DFT results

Task: estimate the r2SCAN+rVV10 result for Rb2In4Se7 (space group #159).
Answer: shear modulus G 8 GPa and Young's modulus 21 GPa